DFT-PBE predicts that CdZn$_4$S$_5$ (R3m) has a V/N of 21 Å³ per atom.